{"compound": "Ag2PSe5", "space_group": "P1, #1", "method": "r²SCAN+rVV10", "electrons per atom (filled shells, Ag 4d)": 9.8, "band centre from the Fermi level (filled shells, Ag 4d) [eV]": -3.84, "electrons per atom (filled shells, P 3p)": 3.0, "electrons per atom (filled shells, Se 4p)": 4.3, "band centre from the Fermi level (filled shells, Se 4p) [eV]": -3.21}